Simulation summary

Q: What does AM05 give for BaCaCu4In2 [Pmm2] (remark: doubtful: it includes the strain energy of another functional's geometry)?
A: The formation energy referenced to the Pmma phases of CaCu2In and BaCu2In is 34.58 meV per atom.